Calculated properties

* InGaZnO4 (amorphous, low density, 4.75 g/cm³), O atom (bonded to 2 In and 2 Zn; 3.20 Å from the defect) at interstitial H (charge -1; as a hydroxyl; nearest metals Zn at 2.5 Å, In at 2.6 Å, Zn at 2.6 Å, In at 3.0 Å and Zn at 3.0 Å): r2SCAN meta-GGA (remark: not checked against measurements; a learned potential made the glass; it may ionize in a larger cell; metals trap two of the electrons, and in HSE06 such forms are almost never as stable as charge +1; without the cell's charged background, about 0.2 eV higher per unit of positive charge; with the core hole its sign may differ) initial-state O 1s binding energy relative to the average for oxygen in the defect-free film 0.24 eV, change in the atom's initial-state O 1s binding energy on introducing the defect 0.40 eV